monoclinic S3Sc5Si2 (C2/m) was studied in DFT-PBEsol, where its room-temperature resistivity equals 20 μΩ cm.